Simulation summary

1. YNiAl2 (Cmcm, no. 63): RPBE V/N 18.4 Å^3/atom
2. VAu2 (Cmcm, no. 63): r2SCAN+rVV10 E_form -0.16 eV per atom
3. iridium(III) sulfide (Pbcn, no. 60): BLYP V/N 17.0 Å^3/atom
4. YbAl2 (Fd-3m): optB88-vdW E_form -0.46 eV per atom
5. green phase BaTm2CuO5: revPBE ε_inf 6.20
6. samarium niobate (C2/c, no. 15): PBE+D3 E_form -3.18 eV per atom
7. CuAu-type NbIr: DFT-PBE isotropic shear modulus 107 GPa, polycrystalline Young's modulus E 282 GPa, isotropic Poisson ratio ν 0.320, elastic tensor component C11 434 GPa, elastic tensor component C12 138 GPa, elastic tensor component C13 191 GPa; vs expt.: Young's modulus 268 GPa (L1_0)
8. spinel CdCr2Se4 (Fd-3m): r2SCANh Debye temperature 271 K; vs expt.: Debye temperature 360 K (spinel, 90 K)